Computed values

When the reaction of adsorbed hfac with adsorbed NH3 to give adsorbed Hhfac and adsorbed NH2 on Rh(100) (Hhfac: hexafluoroacetylacetone (enol), hfac: hexafluoroacetylacetonate) is calculated with harmonic transition-state theory on rev-vdW-DF2 (remark: this method missed its lab check on barriers; a lower minimum lies just before the saddle), the common logarithm of the rate constant of the forward reaction in s⁻¹ per site, at 200 °C and unit coverages is 4.5, the common logarithm of the rate constant of the forward reaction in s⁻¹ per site, at 300 °C and unit coverages is 5.6 and the common logarithm of the rate constant of the forward reaction in s⁻¹ per site, at 400 °C and unit coverages is 6.4.
We ran harmonic transition-state theory on rev-vdW-DF2 on the reaction N2O* → N2* + O* on Ru(0001) precovered with 1.9 (MeCp) per nm² (1.59 nm² cell) (remark: this method missed its lab check on clean surfaces' barriers) and found that its log10(kf/s⁻¹) at 200 °C is 11.5, its log10(kf/s⁻¹) at 300 °C is 11.8, its log10(kf/s⁻¹) at 400 °C is 12.1, its 300 °C reverse rate constant per site at unit coverages, log10(k/s⁻¹) is -12.4 and its log₁₀ of the reaction probability per gas-surface collision at 300 °C, without blocking by the layer is 0.0.
When the reaction Ir(C2H4)2(acac)* → Ir(CH3C(O)CC(CH3)O)(C2H4)2* + H* on Ir(111) precovered with 5.6 CO per nm² (1.61 nm² cell, acac: acetylacetonate) is calculated with harmonic transition-state theory on rev-vdW-DF2 (remark: this method missed its lab check on clean surfaces' barriers; the barrier may be too high, as the path starts above the reactants' lowest state; may be too fast, as any rise to the separated fragments isn't counted), the log10(kf/s⁻¹) at 200 °C is 4.6, the log10(kf/s⁻¹) at 300 °C is 6.0, the log10(kf/s⁻¹) at 400 °C is 6.9 and the log₁₀ of the reaction probability per gas-surface collision at 300 °C, without blocking by the layer is -0.6.
When the elementary step CH3C(CH)OH* + * → CH3C(CH)O* + H* on NiAl(100) with Al termination is calculated with harmonic transition-state theory on RPBE//rev-vdW-DF2, the log10(kf/s⁻¹) at 200 °C is 10.9, the log10(kf/s⁻¹) at 300 °C is 11.2, the log10(kf/s⁻¹) at 400 °C is 11.4 and the 300 °C reverse rate constant per site at unit coverages, log10(k/s⁻¹) is -3.0.
We ran harmonic transition-state theory on rev-vdW-DF2 on the elementary step CH3CH(CH3)OH* → CH3CH(CH3)O* + H* on Br-covered Mo(110) with 5.3 preadsorbed Br atoms per nm² (cell cross-section 1.12 nm^2) (remark: this method missed its lab check on clean surfaces' barriers; the layer rearranges into a higher form than its reference, and a lower one may exist; may be too fast, as any rise to the separated fragments isn't counted) and found that its log10(kf/s⁻¹) at 200 °C is 10.4, its log10(kf/s⁻¹) at 300 °C is 10.9 and its log10(kf/s⁻¹) at 400 °C is 11.3.
When the reaction Cu(iPr-amd)* → Cu* + iPr-amd* on Al-terminated θ-CuAl2(001) precovered with 2.7 CH3CH(CH2)CH3 per nm² (1.83 nm² cell, iPr-amd: N,N'-diisopropylacetamidinate) is calculated with harmonic transition-state theory on optB88-vdW//rev-vdW-DF2 (remark: the same calculation in rev-vdW-DF2 missed its lab check on clean surfaces' barriers; the surface itself rearranges; the layer rearranges into a lower form than its reference; counts from the reactant's rearranged layer; the search may have missed a lower arrangement of the layer; may be too fast, as any rise to the separated fragments isn't counted), the log10(kf/s⁻¹) at 200 °C is 5.0, the log10(kf/s⁻¹) at 300 °C is 6.3 and the log10(kf/s⁻¹) at 400 °C is 7.2.
We ran harmonic transition-state theory on optB88-vdW//rev-vdW-DF2 on the reaction CO2* → CO* + O* on Al-terminated RuAl(100) precovered with 11.2 CO per nm² (1.07 nm² cell) (remark: the same calculation in rev-vdW-DF2 missed its lab check on clean surfaces' barriers; an adsorbed state may be short-lived; the layer rearranges into a higher form than its reference, and a lower one may exist) and found that its log10(kf/s⁻¹) at 200 °C is 0.3, its log10(kf/s⁻¹) at 300 °C is 2.1 and its log10(kf/s⁻¹) at 400 °C is 3.4.
We ran harmonic transition-state theory on r2SCAN+rVV10//rev-vdW-DF2 on the reaction TaH2(NH3)Cp2* → TaH(NH3)Cp2* + H* on N-terminated ε-TaN(10-11) (remark: the same calculation in rev-vdW-DF2 missed its lab check on barriers; an adsorbate's ring lies on the surface, and has nearly left its metal) and found that its log10(kf/s⁻¹) at 200 °C is 7.2, its log10(kf/s⁻¹) at 300 °C is 8.2, its log10(kf/s⁻¹) at 400 °C is 9.0 and its 300 °C reverse rate constant per site at unit coverages, log10(k/s⁻¹) is 2.9.
We ran harmonic transition-state theory on r2SCAN+rVV10//rev-vdW-DF2 on Ni(CH2CHCH2)2* → Ni(CH2CHCH2)* + CH2CHCH2* on N(CH3)2-precovered (2.6 nm⁻²) Ni/Si-terminated NiSi(111) (cell cross-section 1.16 nm^2) (remark: the same calculation in rev-vdW-DF2 missed its lab check on clean surfaces' barriers; the layer rearranges into a higher form than its reference, and a lower one may exist; no saddle was found on the path; may be too fast, as any rise to the separated fragments isn't counted) and found that its log10(kf/s⁻¹) at 200 °C is 9.1, its log10(kf/s⁻¹) at 300 °C is 9.7 and its log10(kf/s⁻¹) at 400 °C is 10.2.
When the step cyclo[C(CH3)CH2CH2CH2CH2]* → cyclo[C(CH3)CH2CH2CH2CH]* + H* on silicon-terminated HfSi(210) (axes b < c < a) is calculated with harmonic transition-state theory on r2SCAN+rVV10//rev-vdW-DF2 (remark: the same calculation in rev-vdW-DF2 missed its lab check on barriers), the log10(kf/s⁻¹) at 200 °C is 9.2, the log10(kf/s⁻¹) at 300 °C is 10.0, the log10(kf/s⁻¹) at 400 °C is 10.5 and the 300 °C reverse rate constant per site at unit coverages, log10(k/s⁻¹) is 7.9.
When the elementary step Al(C2H5)3I(ads) + Cu(ads) → Al(C2H5)2I(ads) + Cu(C2H5)(ads) on η2-CuAl(001) (Al/Cu termination, axes b < c < a) is calculated with harmonic transition-state theory on optB88-vdW//rev-vdW-DF2 (remark: the same calculation in rev-vdW-DF2 missed its lab check on barriers; the path's real top is probably higher; only an estimate, as no saddle converged), the common logarithm of the rate constant of the forward reaction in s⁻¹ per site, at 200 °C and unit coverages is 4.6, the common logarithm of the rate constant of the forward reaction in s⁻¹ per site, at 300 °C and unit coverages is 6.0, the common logarithm of the rate constant of the forward reaction in s⁻¹ per site, at 400 °C and unit coverages is 7.0 and the 300 °C reverse rate constant per site at unit coverages, log10(k/s⁻¹) is -0.3.